Simulation summary

Q: What does r²SCAN+SOC give for Zn3Sr2BaO6 (space group C2) (at p = 1.5 GPa)?
A: The calculated band gap is 2.79 eV.

Experimentally, CuYO2 (phase not stated) has an optical gap of 3.5 eV.
Task: estimate the PBEsol+U result for 3R-CuYO2.
Answer: calculated band gap 2.81 eV

Task: estimate the ωB97X result for BeCd3SeTe3 (space group Pmm2).
Answer: calculated band gap 5.82 eV

Task: estimate the GW (G0W0@HSE06) result for ZnMgSi2N4 (space group I-4).
Answer: calculated band gap 4.97 eV